| formula | space group | theory | result |
|---|---|---|---|
| monoclinic ZnMn5Cl12 | C2/m | r2SCAN+U+rVV10 shifted to the HSE06 gap | refractive index at long wavelengths 1.83; electronic permittivity 3.34; refractive index at 589 nm 1.86; birefringence at long wavelengths 0.047; birefringence at 589 nm 0.051; Abbe number 41 |
| tetragonal TaAu4 | I4/mmm | r2SCAN | formation energy -0.1 eV per atom |